DFT results

adsorbate-free Co (0001) facet, surface Co atom (bonded to H and 9 Co, and to B of the adsorbate; 0.1 Å above the adsorbate-free surface's top heavy atom; one of 2 alike) beside the adsorbed product of the step B2H6 → H* + B2H5* (B2H6 dissociates at its B-H bond), at a coverage of 1.19/nm² / r2SCAN ΔSCF on r2SCAN+rVV10 geometries (remark: its lab check passed, but had no case like this; the product may have lower forms; about the mean of a spin-split line) / core-level Co 2p3/2 binding-energy shift (relative to the substrate's own line) -0.05 eV / initial-state part of the Co 2p3/2 shift (relative to the substrate's own line) -0.11 eV / final-state (screening) part of the Co 2p3/2 shift (relative to the substrate's own line) 0.06 eV
clean (0001) face of Al2O3 in the alpha phase, Co atom (bonded to 5 C and Co) of intact adsorbed dicobalt hexacarbonyl tert-butylacetylene, at a coverage of 0.73/nm² / r2SCAN ΔSCF on r2SCAN+rVV10 geometries (remark: not checked against measurements; a bond of the surface opens; less sure for a transition metal in a compound) / core-level Co 2p3/2 binding-energy shift (relative to Co bonded to 5 C and Co in gaseous CCTBA) -0.03 eV / initial-state part of the Co 2p3/2 shift (relative to Co bonded to 5 C and Co in gaseous CCTBA) 0.89 eV / final-state (screening) part of the Co 2p3/2 shift (relative to Co bonded to 5 C and Co in gaseous CCTBA) -0.92 eV